Computed values

Formula & Space group & Theory & Remark & Result \\
\hline
monoclinic Cu(O2)F2 & C2/m, no. 12 & HSE06 hybrid DFT & - & calculated smallest direct gap 3.83 eV \\
orthorhombic lead gadolinium copper sulfide (PbGdCuS3) & Cmcm, no. 63 & r2SCAN meta-GGA & - & calculated smallest direct gap 1.91 eV; calculated E_gap with SO coupling 1.51 eV \\
orthorhombic BiCr(SeO3)3 & P2_12_12_1, no. 19 & r²SCAN+U & - & calculated smallest direct gap 3.14 eV; calculated E_gap with SO coupling 2.71 eV \\
triclinic C19H16FeOS & P1, no. 1 & HSE06 hybrid DFT & - & calculated smallest direct gap 3.90 eV; calculated E_gap with SO coupling 3.88 eV \\
tetragonal TlHg6Se4Br5 & I4/m, no. 87 & HSE06 hybrid DFT & - & calculated smallest direct gap 2.78 eV; calculated E_gap with SO coupling 2.56 eV; calculated smallest direct gap including spin–orbit coupling (SOC) 2.73 eV \\
monoclinic Sm2SeCl4 & C2/c, no. 15 & HSE06 hybrid DFT & 4f levels left out & calculated smallest direct gap 4.13 eV \\
orthorhombic barium copper fluoride (BaCu3F9) & Amm2, no. 38 & HSE06 hybrid DFT & - & calculated smallest direct gap 1.17 eV \\
monoclinic strontium bismuth ruthenium oxide (Sr2BiRuO6) & C2/m, no. 12 & HSE06 hybrid DFT & - & calculated smallest direct gap 1.34 eV \\
tetragonal silver lead plutonium chloride (AgPbPuCl6) & P4_2nm, no. 102 & r²SCAN+rVV10 & - & calculated smallest direct gap 1.13 eV; calculated E_gap with SO coupling 0.89 eV \\
monoclinic InSbS & C2/m, no. 12 & HSE06 hybrid DFT & - & calculated smallest direct gap 1.89 eV; calculated E_gap with SO coupling 1.34 eV; calculated smallest direct gap including spin–orbit coupling (SOC) 1.72 eV \\
RaPaO2N & P4/mmm & HSE06 hybrid DFT & - & calculated smallest direct gap 3.46 eV; calculated E_gap with SO coupling 3.03 eV; calculated smallest direct gap including spin–orbit coupling (SOC) 3.15 eV \\
tetragonal SrEuAg2Te2F2 & P4mm, no. 99 & HSE06 hybrid DFT & - & calculated smallest direct gap 2.07 eV \\
monoclinic K3SiH7 & C2/m, no. 12 & HSE06 hybrid DFT & - & calculated smallest direct gap 4.00 eV; calculated E_gap with SO coupling 3.50 eV \\
C15H15F2NO3 & P-1 & HSE06 hybrid DFT & - & calculated smallest direct gap 3.78 eV; calculated E_gap with SO coupling 3.76 eV \\
trigonal BaLaIO6 & P312, no. 149 & HSE06 hybrid DFT & - & calculated smallest direct gap 3.89 eV; calculated E_gap with SO coupling 3.89 eV; calculated smallest direct gap including spin–orbit coupling (SOC) 3.89 eV \\
monoclinic Ca4EuO(BO3)3 (europium calcium oxyborate) & Cm, no. 8 & HSE06 hybrid DFT & - & calculated smallest direct gap 3.57 eV \\